DFT results

We ran HSE06 on Sr3HfO5 in P4/mbm and found that its theoretical smallest direct gap is 5.15 eV and its theoretical band gap including spin-orbit coupling is 5.13 eV.

When Cs2Rb6K6Si4Te3F24 in R-3m is calculated with HSE06, the theoretical smallest direct gap is 3.09 eV and the theoretical band gap including spin-orbit coupling is 2.86 eV.